## CaAl2Ge2 [P-3m1], (11-20) surface, 8.4 Å film
PBEsol+D3(BJ) results
electron affinity: 3.5 eV

## cubic LiI, (110) face, slab thickness = 8.5 Å
PBEsol+D3 results
electron affinity: 1.8 eV
measured: LiI (Fm-3m): electron affinity = 1.4 eV

## trirutile-type MgTa2O6, (100) face, slab thickness = 4.8 Å
DFT-PBE results
electron affinity: 4.7 eV

## CuPt-ordered GaP0.5As0.5, (11-20) face, slab thickness = 3.9 Å
DFT-PBEsol results
electron affinity: 3.8 eV